DFT results

We ran r²SCAN on r²SCAN+rVV10 geometries on a free-standing (-111) film of 3 cation layers cut from monoclinic (P21/c) HfO2 (with 4 H2O taken up on each face per 44 Å² cell) (remark: not checked against measurements; some molecules are loosely bound and turn easily; sensitive to the arrangement of H) and found that its magnitude of the vacuum potential step across the slab is 0.03 eV.
When a freestanding (100)-oriented tetragonal Hf0.5Zr0.5O2 (P42/nmc) thin film with a thickness of 8 cation layers (Miller indices referred to a 3.6 × 3.6 × 5.2 Å cell, alternating Hf and Zr planes, 5 H2O adsorbed per 37 Å² cell on each surface) is calculated with LDA on r²SCAN+rVV10 geometries (remark: not checked against measurements; some molecules are loosely bound and turn easily; sensitive to the arrangement of H), the magnitude of the vacuum potential step across the slab is 0.59 eV.
We ran LDA on r²SCAN+rVV10 geometries on a freestanding (110)-oriented tetragonal ZrO2 (P42/nmc) thin film with a thickness of 6 cation layers (HCl adsorbed on both surfaces at 2 per 26 Å² each, indexed to lattice parameters 3.6, 3.6 and 5.2 Å) (remark: not checked against measurements; it may have no barrier to the lower form; sensitive to the arrangement of H; only metastable) and found that its magnitude of the vacuum potential step across the slab is 0.01 eV.